Compound; Space group; System; Functional; Remark; Minimum energy found with respect to the nearest pair for charge -2 and defect–defect distance 3.89 Å [eV]
β-Si3N4; P63/m; Ge on Si's site next to Mg on Si's site; r2SCAN; Ge_Si–Mg_Si(-2) is lower with its parts further apart; -0.20